Simulation summary

the Co-Ag compound Co3Ag (Pm-3m) was studied in DFT (PBE), where its ρ equals 9.354 g/cm³, its mean NN distance equals 2.614 Å, its lattice parameter along the a axis equals 3.697 Å, its average distance from Ag to its 12 nearest neighbors equals 2.614 Å and its average distance from Co to its 12 nearest neighbors equals 2.614 Å. Within DFT (PBEsol), HfSnO4 (P21212) is found to have a ρ of 8.355 g/cm³, a mean NN distance of 2.030 Å, a lattice parameter along the a axis of 4.867 Å, a cell length b of 5.178 Å, a c of 5.697 Å and an average distance from Sn to its 7 nearest neighbors of 2.247 Å. Sn2Hf2TeS3Se4 (P1) was studied in DFT (r2SCAN), where its ρ equals 4.825 g/cm³, its mean NN distance equals 2.468 Å, its lattice parameter along the a axis equals 6.779 Å, its cell length b equals 6.896 Å, its c equals 8.562 Å and its average distance from S to its 2 nearest neighbors equals 2.406 Å. Within DFT (r2SCAN), AlGa4Sb3As2 (Imm2) is found to have a ρ of 5.168 g/cm³, a mean NN distance of 2.525 Å, a lattice parameter along the a axis of 4.217 Å, a cell length b of 21.03 Å, a c of 5.949 Å and an average distance from Sb to its 4 nearest neighbors of 2.640 Å. Within DFT (PBE), Zn4Ge2SnSiN8 (P1) is found to have a ρ of 5.791 g/cm³, a mean NN distance of 1.895 Å, a lattice parameter along the a axis of 5.262 Å, a cell length b of 5.560 Å, a c of 6.524 Å and an average distance from Si to its 4 nearest neighbors of 1.771 Å. Within DFT (PBEsol), Ga3AlAs2N2 (Pm) is found to have a ρ of 5.316 g/cm³, a mean NN distance of 2.073 Å, a lattice parameter along the a axis of 5.825 Å, a cell length b of 3.577 Å, a c of 6.206 Å and a ∠(a, c) of the conventional cell of 90.45 °. Within DFT (PBE), the sodium silver arsenide Na2AgAs (Cmcm) is found to have a ρ of 4.052 g/cm³, a mean NN distance of 2.803 Å, a lattice parameter along the a axis of 8.890 Å, a cell length b of 7.390 Å, a c of 5.708 Å and an average distance from As to its 2 nearest neighbors of 2.560 Å. the Al-In compound AlIn3 (Pm-3m) was studied in DFT (PBE), where its ρ equals 6.150 g/cm³, its mean NN distance equals 3.285 Å, its lattice parameter along the a axis equals 4.646 Å, its average distance from Al to its 12 nearest neighbors equals 3.285 Å and its average distance from In to its 12 nearest neighbors equals 3.285 Å.